Computed values

When IrZnGa<sub>2</sub> (Cmcm, orthorhombic) is calculated with r²SCAN, the states at Fermi level with spin-orbit coupling is 0.33 per eV per atom.

We ran r2SCAN+rVV10 on KCrP2SeS6 (C2) and found that its volume is 23.8 Å³ per atom.